First-principles data

GGA-PBE run on Mo2Ru3Ag3 (Amm2), +1.8% [001]/[010] shear strain finished: N(E) within ~0.2 eV of EF = 0.670 states/eV per atom
r2SCAN meta-GGA run on ordered Hf0.5Zr0.5N (P-3m1), uniaxial strain ∥ [11-20]: -1.5% finished: N(E) within ~0.2 eV of EF = 0.270 states/eV per atom, energy relative to the unstrained structure = 4.305 meV per atom, stress along the uniaxial loading direction (positive for tension) = -7.490 GPa
DFT-LDA run on BeAl (P-6m2), P = 16 GPa finished: N(E) within ~0.2 eV of EF = 0.381 states/eV per atom, average vF = 11.28 10⁵ m/s
WC run on MnFePd6 (P4/mmm), cell parameters taken from MnFeNi6 finished: N(E) within ~0.2 eV of EF = 0.749 states/eV per atom, spin polarization near EF = -5.18 %, maximum local spin moment = 3.185 Bohr magnetons